DFT results

Crystal	Space group	Case	Theory	Remark	Result	experimental value
high-pressure clinoenstatite (magnesium metasilicate)	C2/c	-	DFT-HSE06	-	calculated minimum direct band gap 6.806 eV	MgSiO3 (enstatite, Pbca): band gap 8.8 eV (300 K, normal-incidence specular reflectance)
anti-ReO3 copper nitride	-	-1.6% (110) biaxial strain	PET-OMAD-S+D3(BJ) (machine-learned potential)	-	energy difference ΔE with respect to the unstrained lattice 3.867 meV atom⁻¹; direction-averaged in-plane stress σip (positive for tension) -3.064 GPa	-
CdSn3O4	I4mm	-	r2SCAN+D3(BJ)	-	directionally averaged hole effective mass (harmonic mean) 0.661 m0	-
cubic perovskite cadmium titanate	-	-	DFT-r2SCAN	-	calculated energy gap 0.6 eV	CdTiO3 (phase not stated): band gap 2.8 eV
Zn3TlInSe6	R3	-	B3PW91	-	calculated minimum direct band gap 1.714 eV	-
NaPbTiBiO6	F-43m	-	MACE-MPA-0 (machine-learned potential)	-	cell volume per atom 14 Å^3/atom	-
zinc oxide (ZnO)	I4/m	-	DFT-PBEsol	-	a-axis lattice constant 8.214 angstrom; unit cell dimension c 3.342 angstrom; theoretical density 4.795 g/cm3; average distance from each atom to its closest neighbor 1.900 angstrom	ZnO (zincite, P63mc): density 5.675 g/cm³ (at STP)
Nb4TiC4	I4/m	-	MACE-MPA-0 (machine-learned potential)	-	E_form -0.7 eV per atom	-
Ca3Ag4In2	C2/m	-2.4% uniaxial strain along [100]	DFT-PBEsol	-	D(E) averaged from about 0.2 eV below to about 0.2 eV above EF 0.549 states/eV per atom; energy difference ΔE with respect to the unstrained lattice 1.627 meV atom⁻¹; uniaxial stress σ (positive in tension) -0.962 GPa	-
BaGa2Se2Te2	Cccm	-	DFT-HSE06	-	E_form -1.1 eV per atom	-
In3Al3As2Sb4	P3m1	-	r2SCAN+D4	-	calculated energy gap 0.0 eV	-
MgHF	Pmn2_1	-	LAK	-	directionally averaged hole effective mass (harmonic mean) 1.389 m0; median ħω of optical transitions 9.966 eV	-
YbPd3B2	P6/mmm	-	MACE-MPA-0 (machine-learned potential)	-	cell volume per atom 14 Å^3/atom	-
La2FeAlSe6	Fm-3m	-	DFT-PBEsol	-	D(E) averaged from about 0.2 eV below to about 0.2 eV above EF 0.628 states/eV per atom; spin polarization near the Fermi level -68.18 %; maximum atom-resolved spin moment 2.047 Bohr magnetons	-
CrV2Te4	Cm	-	DFT-PBEsol	-	cell volume per atom 21 Å^3/atom	-
Mn5Ir	Amm2	-	SevenNet-0 (machine-learned potential)	doubtful: it relaxed to a cell whose proportions differ from the given one's by over 8%	E_form -0.1 eV per atom	-
Zr2Sc4FeAs2	Amm2	-	SevenNet-0 (machine-learned potential)	doubtful: it relaxed to a cell whose proportions differ from the given one's by over 8%	cell volume per atom 19 Å^3/atom	-
BiSH	P3m1	-	r2SCAN+D3(BJ)	-	theoretical density 7.409 g/cm3; average distance from each atom to its closest neighbor 2.428 angstrom; a-axis lattice constant 3.852 angstrom; mean distance d_avg of the 3 nearest atoms from the H site 2.271 angstrom	-
Zr2Co2Li	Immm	ε_[010] = -3%, uniaxial	PET-OMat-S (machine-learned potential)	-	cell volume per atom 16 Å^3/atom	-
In4B2P5As	P3m1	-	DFT-r2SCAN	-	cell volume per atom 21 Å^3/atom	-
Pb2GeCl6	C2/m	with the lattice vectors of Pb2GeBr6	DFT (LDA)	-	directionally averaged hole effective mass (harmonic mean) 1.919 m0	-
Fe5Co3PtNi	P4mm	ε_[110] = -1.5%, uniaxial	DFT-PBEsol	-	cell volume per atom 11 Å^3/atom	-
InMoIr2	P4/mmm	-	PET-MAD-S 1.6 (machine-learned potential)	-	softest optical mode frequency at q = 0 (negative if unstable) 97.00 cm⁻¹	-
Sr2PdAg	P4/mmm	-	MACE-MPA-0 (machine-learned potential)	-	softest optical mode frequency at q = 0 (negative if unstable) 56.27 cm⁻¹	-
AgNaZnSiTe4	I-4	-	DFT-PBEsol	-	bulk modulus 37 GPa	-
CrZn12	Im-3	-	DFT-PBEsol	not the ground state	D(E) averaged from about 0.4 eV below to about 0.4 eV above EF 0.419 states/eV per atom; spin polarization near the Fermi level -1.88 %; maximum atom-resolved spin moment 2.302 Bohr magnetons	-
Ca3In2O6	I4/mmm	-	DFT-r2SCAN	-	optical absorption threshold at 10 per micron 4.335 eV; reflectance R at λ = 589 nm 12.01 %; real part of the complex refractive index at 589 nm 2.061; k at 589 nm 0.000; real part of the complex refractive index at 193 nm 2.389; k at 193 nm 0.901	-
Fe7Pt	Pmmm	-	DFT-r2SCAN	-	speed of sound (longitudinal, polycrystalline) 5.458 km s⁻¹; vt (polycrystal) 2.791 km s⁻¹; ΘD (elastic) 402.6 K	-
AgIn3	Pmmn	-	DFT-r2SCAN	-	D(E) averaged from about 0.2 eV below to about 0.2 eV above EF 0.374 states/eV per atom	-
ordered Hg0.6Zn0.4Se	R3m	-	DFT-HSE06	-	calculated minimum direct band gap 0.372 eV	-
Na5FCl4	I4/mmm	with the lattice vectors of Ag5FCl4	mBJ	-	calculated minimum direct band gap 8.564 eV	-
sulfur (S)	I4/mmm	under 3 GPa	DFT (LDA)	-	softest optical mode frequency at q = 0 (negative if unstable) 199.9 cm⁻¹	-